{"compound": "ScGe2", "space_group": "Cmcm", "method": "r²SCAN", "atomic volume [Å3/atom]": 18.4}
{"compound": "rhombohedral Zn2Au2Pd", "space_group": "R-3m, #166", "method": "r²SCAN", "formation energy [eV per atom]": -0.33}
{"compound": "cubic Ca3GeO5", "space_group": "P-43m, #215", "method": "r²SCAN+rVV10", "atomic volume [Å3/atom]": 14.2}
{"compound": "trigonal SnGaSb", "space_group": "P-3m1, #164", "system": "uniaxially strained by +1.5% along [1-100]", "method": "OFR2", "electronic DOS in a window of about ±0.2 eV centered on the Fermi energy [states/eV per atom]": 0.026, "ΔE vs. the undeformed cell [meV/atom]": 1.517, "uniaxial normal stress (compression negative) [GPa]": 0.992}
{"compound": "tetragonal VTiSi", "space_group": "P4/nmm, #129", "method": "MACE-MPA-0 (machine-learned potential)", "atomic volume [Å3/atom]": 14.3}
{"compound": "orthorhombic TaAlO4", "space_group": "Cmmm, #65", "method": "HSE06", "calculated band gap [eV]": 3.44}
{"compound": "tetragonal Au2RhY", "space_group": "I4/mmm, #139", "method": "PBEsol", "electronic DOS in a window of about ±0.2 eV centered on the Fermi energy [states/eV per atom]": 0.309, "average v_F [10⁵ m/s]": 4.627, "G_VRH [GPa]": 57.89, "isotropic Young's modulus in the Voigt–Reuss–Hill (VRH) scheme [GPa]": 154.0, "elastic stiffness coefficient c11 [GPa]": 201.7, "elastic stiffness coefficient c12 [GPa]": 142.5}
{"compound": "tetragonal Ba2HFI2", "space_group": "P-4m2, #115", "system": "+1.6% strain along the [110] axis, no transverse cell relaxation", "method": "r²SCAN", "avg. NN distance r_NN [Å]": 3.006, "minimum first-shell coordination distance d_min of F [Å]": 2.717, "longest F bond length in the first coordination shell [Å]": 2.717}
{"compound": "orthorhombic Au5Mn", "space_group": "Cmmm, #65", "method": "r²SCAN", "formation energy [eV per atom]": -0.15}
{"compound": "monoclinic GaAlIn2P3As", "space_group": "Cm, #8", "system": "+1% (010) biaxial strain", "method": "r²SCAN", "ΔE vs. the undeformed cell [meV/atom]": 2.247, "average of the two in-plane principal stresses (tension taken as positive) [GPa]": 1.514}
{"compound": "Sc3Ti3In2", "space_group": "Amm2", "method": "HSE06", "remark": "doubtful", "formation energy [eV per atom]": -0.29}
{"compound": "tetragonal GaAuTe2", "space_group": "I-42d, #122", "system": "uniaxially strained by +1.2% along [110]", "method": "PBEsol", "ΔE vs. the undeformed cell [meV/atom]": 0.775, "uniaxial normal stress (compression negative) [GPa]": 0.701}
{"compound": "hexagonal ScSCl", "space_group": "P-6m2, #187", "method": "r²SCAN0", "calculated min. direct gap [eV]": 3.436}
{"compound": "CuGe4S2Se3", "space_group": "R3m", "method": "PBEsol", "wavenumber of the lowest-lying optical phonon at the Brillouin zone centre (negative if imaginary) [cm⁻¹]": 26.26}
{"compound": "Pd2AgCu3", "space_group": "P4/mmm", "method": "PET-OMat-S (machine-learned potential)", "remark": "without LO-TO splitting", "ω_max(Γ) [cm⁻¹]": 206}
{"compound": "HfTiIr2Ag2Ga2", "space_group": "P-4m2", "system": "on the lattice of HfTiIr2Cu2Ga2", "method": "PBEsol+DMFT", "maximum long-time d-shell magnetic moment in the paramagnetic phase [μ_B]": 0.148, "max. instantaneous d moment [μ_B]": 1.559, "quasiparticle mass enhancement": 1.052}
{"compound": "trigonal Al2GaNP2", "space_group": "P3m1, #156", "system": "+1% (0001) biaxial strain", "method": "r²SCAN", "remark": "without LO-TO splitting", "ω_max(Γ) [cm⁻¹]": 595}
{"compound": "tetragonal AlWNbTi", "space_group": "P4mm, #99", "system": "2.5 GPa", "method": "r²SCAN", "calculated band gap [eV]": 0.00}
{"compound": "cubic BiSnNb6", "space_group": "Pm-3, #200", "method": "MACE-MPA-0 (machine-learned potential)", "remark": "without LO-TO splitting", "ω_max(Γ) [cm⁻¹]": 196}
{"compound": "tetragonal V2SiO5", "space_group": "I41/amd, #141", "method": "r²SCAN", "magnetization M [μB/atom]": 0.50}
{"compound": "V3TiRh2", "space_group": "P4mm", "method": "r²SCAN", "mass per unit volume [g/cm3]": 8.151, "avg. NN distance r_NN [Å]": 2.573, "a-axis lattice constant [Å]": 2.994, "unit cell dimension c [Å]": 9.236, "average V-site bond length (first coordination sphere) [Å]": 2.760}
{"compound": "Ta2Mo3C2N3", "space_group": "P3m1", "method": "AM05", "electronic DOS in a window of about ±0.2 eV centered on the Fermi energy [states/eV per atom]": 0.212}
{"compound": "rhombohedral MoSrF6", "space_group": "R-3, #148", "method": "optB88-vdW", "remark": "doubtful: it includes the strain energy of another functional's geometry", "formation energy [eV per atom]": -3.16}
{"compound": "Fe6ZnSi", "space_group": "P4/mmm", "method": "r²SCAN", "atomic volume [Å3/atom]": 11.7}